Calculated properties

With r2SCAN, we obtain for Au4Zn2Sn3 [C2/m] an average Bader charge of Au of -0.67 e, an average Bader charge of Zn of 0.44 e and an average Bader charge of Sn of 0.60 e.
With r2SCAN, we obtain for Nd2Ti3O8Cl2 [Pbcn, #60] an effective electron mass in the c direction of 5.4 m0.
Calculations on Ag3UBr2Cl6 [C2/m, #12] with r²SCAN+U yield an electron band mass of 16.00 m0.
With r2SCAN, we obtain for TaNb5W2 [I4/mmm, #139] a width of the hyperbolic frequency range of 0.00 eV and an average interband ε₂ between 800 and 2500 nm of 20.
With r2SCAN, we obtain for Ag3Mg2USe6 [C2/m, #12] an electron DOS effective mass of 2.8 m0, an effective density of states in the conduction band at 300 K of 1.2e+20 cm^-3, a separation between the lowest conduction band and the next one of the same spin of 0.02 eV, a hole effective mass of 1.1 m0, a mh* (DOS) of 3.0 m0 and a Nv at 300 K of 1.3e+20 cm^-3.
With r2SCAN, we obtain for YCuAu [Cmcm] a wavelength of the reflectance dip of 580 nm and a reflectivity at the dip wavelength of 41 %.
Calculations on Ba2Ni2Sn2N [C2/m, #12] with r2SCAN yield a modulus of the nitrogen nuclear quadrupole coupling e²Qq/h of 0.822 MHz and a highest nuclear quadrupole resonance frequency of nitrogen of 0.694 MHz.
With r2SCAN, we obtain for Pd3AgB [Amm2, #38] an average Bader charge of Pd of -0.18 e, an average Bader charge of Ag of 0.17 e and an average Bader charge of B of 0.37 e.